Calculated properties

AlWTi2 (210) [Fm-3m]
functional: r2SCAN
work function: 3.97 eV

Pb3Rh8Sc6 [P3m1]
functional: r2SCAN
ΔHf: -0.83 eV per atom

Ru4WZrSc2 (11-20) [R-3m]
functional: LDA
surface energy per unit area: 2.55 J m⁻²

Sc2Pt2O7 (110) [Imma]
functional: r2SCAN
remark: may be polar
surface energy per unit area: 1.47 J m⁻²

Co4Mn2NbSb4 [P4/mmm]
functional: r2SCAN
shear modulus G: 34 GPa
E: 86 GPa

Ge12Si12O47Te [P1]
functional: HSE06
theoretical band-gap energy: 3.60 eV

Ti2Ba17Cs2O20 [P4mm]
functional: r2SCAN+rVV10
density: 4.89 g/cm³
cohesive energy: 5.35 eV per atom

ordered Mg0.75Cd0.25Se [P-43m], neutral Mg vacancy (VMg), Mg-rich regime
functional: r2SCAN+rVV10
ΔEf: 5.70 eV